SrMgBi (space group I4/mmm) / PBEsol / theoretical bandgap: 0.00 eV
orthorhombic mercury ruthenium phosphide HgRu2P (space group Cmcm, orthorhombic) / PBEsol / density of states within about 0.4 eV of the Fermi energy: 0.691 states/eV per atom
orthorhombic chromium monoboride (space group Cmcm, orthorhombic) / LAK / density of states within about 0.4 eV of the Fermi energy: 0.601 states/eV per atom
tetragonal Mg-Ta-Pt compound MgTaPt2 (space group P4/mmm, tetragonal) / MACE-MPA-0 (machine-learned potential) / G_VRH: 73.81 GPa / Young's modulus (Voigt–Reuss–Hill average): 190.5 GPa / elastic stiffness coefficient c11: 265.0 GPa / elastic stiffness coefficient c12: 97.67 GPa / elastic stiffness coefficient c13: 116.9 GPa / elastic stiffness coefficient c33: 185.1 GPa